Calculated properties

Ir2RhSe8 in P-1 by SOGGA11 -> N(E) within ~0.4 eV of E_F 0.345 states/eV per atom
HgSnAs2 in Pmn2_1 by r²SCAN (remark: doubtful) -> N(E) within ~0.4 eV of E_F 0.108 states/eV per atom